Computed values

B4 zinc monoxide, +3% (0001) biaxial strain by DFT-PBEsol → strain normal to the (0001) plane -3.310 %
1T-titanium(IV) selenide in P-3m1, +0.8% (0001) biaxial strain by rev-vdW-DF2 → strain normal to the (0001) plane -0.447 %
trigonal MgCdZnO3 in P3m1, +0.5% (0001) biaxial strain by DFT-PBEsol → strain normal to the (0001) plane -0.549 %
NaMo6Se8 in R-3, -1.2% biaxial strain in the (0001) plane by DFT-PBEsol → strain normal to the (0001) plane 0.656 %
trigonal Ge2SbGaTe5 in P3m1, +2.4% (0001) biaxial strain by rev-vdW-DF2 → strain normal to the (0001) plane -2.939 %
trigonal WMoS3Te in P3m1, +3% (0001) biaxial strain by PBE+D3(BJ) → strain normal to the (0001) plane -1.220 %
hexagonal Hf6CoBi2 in P-62m, -3% (0001) biaxial strain by DFT-PBE → strain normal to the (0001) plane 3.070 %
hexagonal WNbP2Br2 in P-6m2, +1.6% (0001) biaxial strain by rev-vdW-DF2 → strain normal to the (0001) plane -1.048 %
trigonal Mg2Zn2SSe3 in P3m1, -0.5% (0001) biaxial strain by DFT-PBEsol → strain normal to the (0001) plane 0.390 %
hexagonal Ta5N6 in P63/mcm, -2% (0001) biaxial strain by DFT-PBEsol → strain normal to the (0001) plane 1.323 %
trigonal MgZn3O4 in P3m1, +0.8% (0001) biaxial strain by DFT (r2SCAN) → strain normal to the (0001) plane -0.841 %
hexagonal LaCrGe3 in P63/mmc, -1% (0001) biaxial strain by DFT-PBEsol → strain normal to the (0001) plane 0.541 %
rhombohedral La2CdMoO6 in R-3, -3% (0001) biaxial strain by DFT-PBEsol → strain normal to the (0001) plane 3.644 %
KAgBr2 in P-3m1, -1.5% biaxial strain in the (0001) plane by DFT-PBEsol → strain normal to the (0001) plane 1.310 %
trigonal HgZnSTe in P3m1, -0.75% (0001) biaxial strain by DFT (r2SCAN) → strain normal to the (0001) plane 0.515 %
rhombohedral LiFe6Ge4 in R-3m, +1.5% (0001) biaxial strain by DFT-PBEsol → strain normal to the (0001) plane -0.746 %